Computed values

Formula  Symmetry  System  Functional  Remark  Result
Zn3Ga2Ge3N8  Cmm2  Bi substituting for Ge (site 2 of 2), 1 in 6  DFT (LDA)  -  N(E) within ~0.4 eV of E_F 0.100 states/eV per atom
monoclinic Ti₇ZrC₄  Pm  neutral point defect Va_C (site 3 of 3), 36-atom cell, μ_i = μ_i(pure element)  DFT (LDA)  doubtful: it includes the strain energy of another functional's geometry  formation energy 3.26 eV
RuN2  Pnnm  -  DFT (r2SCAN)  -  atomic volume 9.0 Å³ per atom
rhombohedral ZrAg₂Cl₆(0001) surface  R3̄  11.7 Å slab  HSE12s  -  calculated E_gap 4.22 eV
monoclinic Ga₈Se₃S₅  Cm  -  PET-MAD-S 1.6+D3(BJ) (machine-learned potential)  -  ΔH_f -0.78 eV/atom
L10 PtFe  -  point defect Zn_Fe, dopant: Zn, 25%  MS0  -  N(E) within ~0.4 eV of E_F 0.544 states/eV per atom; spin polarization near the Fermi level -43.29 %; net spin magnetization integrated over the cell 10.76 Bohr magnetons; maximum local spin moment 3.272 Bohr magnetons
CaCoS2O8  C2/m  -  PBEsol+DMFT  -  maximum PM-phase persistent d-shell moment 2.878 Bohr magnetons; largest instantaneous d-shell moment m_inst 2.900 Bohr magnetons
orthorhombic OsSi₂(110) surface  Cmce  9.5 Å slab  optB86b-vdW  doubtful  E_vac − E_F 4.96 eV